Computed values

* ordered Cs0.25K0.25Rb0.5MgP (I4mm), -1% biaxial strain parallel to (100): DFT (r2SCAN) calculated band-gap energy 2.1 eV
* Al1 Ni2 Y1 (P6_3/mmc): hybrid DFT (HSE06) calculated band-gap energy 0.0 eV